Compound	System	Theory	Remark	Result
Ru substituting for Al at the asymmetric 52.2° grain boundary (3 -4 0)/(2 -11 10) (Σ75) in CsCl-type RuAl	lowest arrangement found, 5.99 antisite atoms per nm²	PBEsol	not checked against measurements	segregation energy averaged over the antisite atoms (from a substitutional site in bulk RuAl, negative = favourable) -0.81 eV
S substituting for Al at the coincidence interface of RuAl(110) with Ti(0001)	one solute atom per 1.26 nm², matched at 10:18 surface cells, rotated by 5.3°, Ti strained by -2.2% and -4.2%	PBEsol	not checked against measurements; an idealized interface, with no sites tried inside the Ti	ΔE$_{seg}$ for the lowest-energy segregation site, bulk RuAl substitutional reference (negative = attractive) -0.42 eV